Simulation summary

Q: What does DFT (PBEsol) give for KLiAg6Se4 (potassium lithium silver selenide) (Cm)?
A: The mean distance from K to its 18 nearest neighbours is 3.767 Å and the mean distance from Li to its 18 nearest neighbours is 3.765 Å.